Computed values

m-hafnium oxide, Mg<sub>Hf</sub>–N<sub>O</sub> center, charge +2, spin 1/2, on the O site with 3 Hf at a mean 2.08 Å, about C1 symmetry, nucleus: Hf with 7 O at 2.04 to 2.25 Å, 3.06 Å from the atom with the most spin by DD-PBE0 on HSE06 geometries (remark: the isotropic part lacks core polarization) → isotropic hyperfine coupling constant of ¹⁷⁷Hf 26.6 MHz, ¹⁷⁷Hf anisotropic hyperfine parameter b (A∥ = a + 2b) 3.14 MHz
amorphous SiO2 with 4.1 OH per nm², surface O atom (bonded to Si; accepting an H bond from N, accepting an H bond from O; 0.4 Å below the adsorbate-free surface's top heavy atom) beside reacted trimethyl(pyrrolidino)silane (turned into C7H18NSi (with H from the slab, with no bond to the surface)), coverage 0.69 per nm² by PBEsol ΔSCF on r2SCAN+rVV10 geometries (remark: its lab check passed, but had no case like this; one small patch, and a learned potential made the glass; the surface is metastable, as it has a lower form; other products may be lower) → E<sub>B</sub>(O 1s) (adsorbate-free surface E<sub>vac</sub> = 0, calibrated to one experimental line) 535.88 eV, O 1s BE shift from the substrate signal -2.28 eV
amorphous InGaZnO<sub>4</sub> quenched at 270 K/ps, Ga atom (bonded to 4 O; to 5 O without the defect; 2.35 Å from the defect) at an O vacancy holding one H (charge +1; as H on metal; the missing O was bonded to 2 In and 2 Ga; nearest metals Ga at 1.8 Å, In at 2.1 Å, Ga at 2.3 Å, In at 2.5 Å and In at 3.6 Å) by r²SCAN (remark: such values missed their lab check; a learned potential made the glass) → ⁷¹Ga quadrupole coupling constant (C_Q) -13.9 MHz, η (EFG) 0.59
slab model of the tetragonal ZrO<sub>2</sub> (110) surface (P42/nmc, free-standing, 8 cation layers), indexed on a 3.6 × 3.6 × 5.2 Å cell, with 2 × (O replaced by 2 F) on each face per 26 Å² cell by r2SCAN+rVV10 (remark: not checked against measurements; it may have no barrier to the lower form; only metastable) → mean bond distance from surface F to its 2 nearest-neighbor cations 2.12 Å, mean net Bader charge of surface F coordinated to 2 metal atoms -0.75 e